We ran HSE06 on r2SCAN geometries on InAlP2:Te (space group P-4m2) with Te substituting 3.12% of P, [Te_P] = 6.8×10²⁰ cm⁻³ (ordered alloy, periodic array of neutral dopants, at the undoped r2SCAN lattice, no spin-orbit coupling) (remark: not checked against measurements) and found that its n/N_D is 1 and its calculated band gap of the pristine host is 2.267 eV.
We ran r2SCAN on BAs (F-43m) with Ge on 6.25% of the B sites (2.3×10²¹ cm⁻³) (periodic array of neutral dopants, at the undoped r2SCAN lattice, no spin-orbit coupling) (remark: not checked against measurements) and found that its n/N_D is 1.
When Zn2SnO4 (P4122) with Cl on 1.56% of the O sites (7.7×10²⁰ cm⁻³) (periodic array of neutral dopants, site beside 3 Zn and 1 Sn, at the undoped r2SCAN lattice, no spin-orbit coupling) is calculated with r2SCAN (remark: not checked against measurements), the n/N_D is 1.
When InGaZnO4 (R3m) with Lu on 11.1% of the Zn sites (1.4×10²¹ cm⁻³) (crystal with Ga and Zn in separate layers, periodic array of neutral dopants, at the undoped r2SCAN lattice, no spin-orbit coupling) is calculated with TASK on r2SCAN geometries (remark: not checked against measurements), the n/N_D is 1.
When Sb-site-doped AlSb (F-43m) with 5.4×10²⁰ Te atoms per cm³ (3.12% of that sublattice) (periodic array of neutral dopants, at the undoped r2SCAN+rVV10 lattice, no spin-orbit coupling) is calculated with LAK on r2SCAN geometries (remark: not checked against measurements), the n/N_D is 1.
We ran LAK on r2SCAN geometries on As-site-doped AlAs (F-43m) with 3.4×10²⁰ S atoms per cm³ (1.56% of that sublattice) (periodic array of neutral dopants, at the undoped r2SCAN lattice, no spin-orbit coupling) (remark: not checked against measurements) and found that its n/N_D is 1.
We ran TASK on r2SCAN geometries on InSb (F-43m) with Se on 3.12% of the Sb sites (4.5×10²⁰ cm⁻³) (periodic array of neutral dopants, at the undoped r2SCAN+rVV10 lattice, no spin-orbit coupling) (remark: not checked against measurements) and found that its n/N_D is 1.
We ran LAK on r2SCAN geometries on crystalline InGaZnO4 (R3m) at a substitutional Re doping level of 1.4×10²¹/cm³ (In-site fraction 11.1%) (crystal with Ga and Zn in separate layers, periodic array of neutral dopants, at the undoped r2SCAN lattice, no spin-orbit coupling) (remark: not checked against measurements; one dopant per cell can't show mixed charge states) and found that its n/N_D is 1.
When β-Ga2O3:Re (C2/m) with [Re] = 3.2×10²¹ cm⁻³ (8.33% of the Ga sites) (periodic array of neutral dopants, site beside 6 O, at the undoped r2SCAN lattice, no spin-orbit coupling) is calculated with r2SCAN (remark: not checked against measurements; one dopant per cell can't show mixed charge states; dopant states pin the Fermi level, so the carrier count is an estimate), the n/N_D is 0.13.
We ran LAK on r2SCAN+rVV10 geometries on heavily Cl-doped γ-InSe (R3m), [Cl] = 3.4×10²⁰ cm⁻³ (2% of Se sites) (bulk layered crystal, periodic array of neutral dopants, site beside 3 In (in its layer's upper half, along z), at the undoped r2SCAN+rVV10 lattice, no spin-orbit coupling) (remark: not checked against measurements) and found that its n/N_D is 1.